With LDA, we obtain for W$_2$S$_3$O$_3$ in C2/m (remark: doubtful: it includes the strain energy of another functional's geometry) a mixing energy relative to WO$_3$ and WS$_3$ in the P4/nmm structure of 25.39 meV atom⁻¹.